formula & symmetry & case & theory & remark & result \\
\hline
In2TeS4 & I4/m, #87 & - & DFT (LDA) & doubtful: it includes the strain energy of another functional's geometry & ΔHf -0.44 eV per atom \\
MgPb2SnS4 & P2/m, #10 & -1.2% uniaxial strain along [100] & DFT-r2SCAN & - & V/N 23.8 A^3/atom \\